Calculated properties

Crystal & System & Functional & Remark & Result \\
\hline
gas-phase reaction Bi(OiPr)3 → Bi(OH)(OiPr)2 + propene & - & transition-state theory on r2SCAN-D4//PBE0-D3(BJ) & not checked against measurements & log10 of the high-pressure rate constant in s⁻¹ (200 °C) -10.8; log10 of the high-pressure rate constant in s⁻¹ (300 °C) -6.4; log10 of the high-pressure rate constant in s⁻¹ (400 °C) -3.3 \\
GaAs (F-43m) with Te on 1.56% of the As sites (3.4×10²⁰ cm⁻³) & periodic array of neutral dopants, at the undoped r2SCAN lattice, no spin-orbit coupling & TASK on r2SCAN geometries & the same calculation in HSE06 missed its lab check; the sampled k-points may miss some valleys & Fermi level above the valence band edge 2.078 eV; rise of the absorption edge 0.588 eV; optical effective mass of the electrons 0.189 m_e; unscreened plasma energy 1.58 eV \\
the reaction NH* → H* + N* on Mo/N-terminated β-Mo2N(001) & - & r2SCAN+rVV10//rev-vdW-DF2 & not checked against measurements & reaction energy (each species adsorbed separately) -0.04 eV \\
bare TiN(100) & reaction Mo(PhEt)2 → Mo(PhEt)* + PhEt* (Mo(PhEt)2 = bis(ethylbenzene)molybdenum) at a full inhibitor layer of bis(dimethylamino)dimethylsilane (bound by SiMe2(NMe2)2 → SiC4H12N* + C2H6N*; 1.1 per nm²), 1.78 nm² cell, gas at 10 Pa & transition-state theory on r2SCAN+rVV10 & not checked against measurements; a structure isn't fully relaxed; from a constrained structure, not a true saddle; the final products' energy is unknown; with estimated vibrations & log10 of the net rate per site in s⁻¹, ignoring competing reactions (150 °C) -45.7; log10 of the net rate per site in s⁻¹, ignoring competing reactions (250 °C) -37.3; log10 of the net rate per site in s⁻¹, ignoring competing reactions (350 °C) -31.6 \\
reactant complex (RC) for the ligand-exchange reaction PtCl2(CO)2 + AlI3 → PtClI(CO)2 + AlClI2 in the gas phase & singlet & r2SCAN-D4//ωB97X-D3(BJ) & not checked against measurements & enthalpy at 298 K relative to the separated reactants -66.5 kJ/mol \\
amorphous InGaZnO4 of low density (5.53 g/cm³) & O atom (bonded to 2 In and 2 Zn; 3.46 Å from the defect) at interstitial H (charge -1; as a hydroxyl; nearest metals Ga at 2.4 Å, Zn at 2.5 Å, In at 3.1 Å, Ga at 3.4 Å and Zn at 3.6 Å) & r2SCAN & not checked against measurements; a learned potential made the glass; metals trap two of the electrons, and in HSE06 such forms are almost never as stable as charge +1; includes a lasting rearrangement of the glass; without the cell's charged background, about 0.2 eV higher per unit of positive charge; with the core hole its sign may differ & initial-state O 1s binding-energy shift (relative to its element's mean in the defect-free film) -0.16 eV; initial-state O 1s binding-energy shift (relative to the same atom without the defect) 0.20 eV \\
gas-phase reaction InMe2(NiPr2) → InMe2 + NiPr2 & - & a collision-limit estimate on ωB97M(2)//PBE0-D3(BJ) & not checked against measurements & log10 of an upper bound on the high-pressure rate constant in s⁻¹ (200 °C) -9.5; log10 of an upper bound on the high-pressure rate constant in s⁻¹ (300 °C) -4.4; log10 of an upper bound on the high-pressure rate constant in s⁻¹ (400 °C) -0.7 \\
(2×1)-reconstructed Si0.25Ge0.75(001) surface terminated with hydrogen except at the reaction site & band of the rock of GeH3 bonded to Si (mixed with the motion of the slab's own bonds; 4 modes per cell) at the reacting site after the step Ge2H6(g) → GeH3* + GeH3* (at the two atoms of one dimer (bare Si and bare Si)), 2.5 nm² cell & PBEsol & not checked against measurements; the product may have lower forms & infrared intensity (per cell, field normal to the surface) 0.6 km/mol \\
gaseous Sn(tBu)2(S2CNMe2)Cl & from the crystal with space group P21/c, 4 formula units per primitive cell, an ordered model of a disordered crystal & rev-vdW-DF2 & - & dipole moment 6.05 D; mean Sn-Cl bond length 2.476 Å; mean Sn-S bond length 2.673 Å; mean Sn-C bond length 2.230 Å \\
Si(001)-2x1:H & reaction C (second layer) + Si (top layer) → C (top layer) + Si (second layer) (direct exchange between the top two layers; the two bonded atoms swap places directly, with no adatom or vacancy to help), 2.36 nm² cell & r2SCAN+rVV10 & a structure isn't fully relaxed; its electronic state is in doubt & zero-point correction to the activation barrier 0.00 eV \\
gas-phase ion-pair formation e⁻ + NEtMe → MeN=CH2⁺ + CH3⁻ + e⁻ & parent molecule: ethylmethylaminyl radical & CCSD(T)//ωB97X-D3(BJ) & not checked against measurements & thermochemical threshold energy at 0 K 9.98 eV \\
a-SiO2 with OH coverage of 4.1 nm⁻² & C atom (in a molecule with no bond to the surface; bonded to H, O and 2 C) of intact adsorbed iPrOH, coverage 0.69 per nm² & r2SCAN ΔSCF on r2SCAN+rVV10 geometries & its lab check passed, but had no case like this; one small patch, and a learned potential made the glass; the surface is metastable, as it has a lower form & core-level C 1s binding energy (from the vacuum level of the adsorbate-free surface, calibrated to one measured line) 292.06 eV \\
Ge-doped In2O3 (Ia-3, 9.5×10²⁰ cm⁻³, 3.12% of In sites substituted) & periodic array of neutral dopants, site beside 6 O, at the undoped r2SCAN lattice, site symmetry -3, no spin-orbit coupling & r2SCAN & not checked against measurements; another form is close in energy, and other methods may prefer it & shift of the valence band edge on doping (aligned at the host's cores) -0.014 eV; spectral weight kept by the valence band edge 92 %; share of the valence band edge on Ge 0.0 %; shift of the conduction band edge on doping (aligned at the host's cores) -0.114 eV; spectral weight kept by the conduction band edge 97 %; share of the conduction band edge on Ge 2.2 % \\
amorphous HfO2 with 6.7×10¹⁴ F atoms/cm² & reaction HfI* + 3 F* → Hf vacancy + HfF3I(g) at a top Hf atom (originally bonded to 5 F and 1 O), 1.19 nm² cell & ωB97M-V//r2SCAN+rVV10 & not checked against measurements; one patch of a glass that a learned potential made; the surface is metastable, as it has a lower form & desorption energy of the etch product 4.59 eV \\
amorphous In-Zn mixed oxide with a molar In-to-Zn ratio of 1:3 & H atom (neighbours Zn at 1.78 Å (which has 3 O), In at 1.90 Å (4 O); nearest O at 2.74 and 2.75 Å) at an O vacancy holding one H (charge +1; as H on metal; the missing O was bonded to 1 In and 3 Zn; nearest metals In at 1.9 Å, Zn at 2.0 Å, Zn at 2.0 Å, Zn at 2.3 Å and Zn at 3.4 Å) & LAK on r2SCAN geometries & such values missed their lab check, which had only other elements; a learned potential made the glass; includes a lasting rearrangement of the glass & quadrupole coupling C_Q of ²H 0.059 MHz; field-gradient asymmetry η 0.21 \\
the reaction Rh(CH2CHCHCH)* → Rh* + CH2CHCHCH* on Rh(111) & - & RPBE//rev-vdW-DF2 & this method puts whole depositions too far uphill & reaction energy (each species adsorbed separately) 0.22 eV \\